DFT results

- orthorhombic PtSi (Pnma), (101)-oriented surface, outer planes as cut: Si/Si/Si/Pt at depths of 0.0/0.8/1.5/1.6 Å, axes: 5.7 × 3.6 × 6.0 Å: optB88-vdW//rev-vdW-DF2 (remark: not checked against measurements) vacuum work function 4.6 eV; vs experiment: PtSi (Pnma): work function 5.4 eV (300 K)
- H_i defect in amorphous In-Zn oxide, cation ratio In:Zn = 1:3, 153-atom model no. 1: DFT-HSE06 (remark: a learned potential made the glass; the activation energy is too high, to judge by measurements) percolation threshold energy for long-range hopping above the most stable site, charge state +1 1.22 eV